1. BaC2F2O6Pb2 (R-3m), two-dimensional crystal, 3-layer-thick film: rVV10 IP 5.3 eV
2. BInN2 (I-42d), (110) face, 6.3 Å thick film: DFT (r2SCAN) IP 5.0 eV
3. O4WZn, film, in (001) orientation,, thickness ≈ 8 Å, indexed as {101} in the underlying tetragonal cell: DFT (PBEsol) IP 7.1 eV
4. AcSe2Tl (R-3m), (11-20) face, 6.8 Å thick film: DFT (r2SCAN) IP 4.0 eV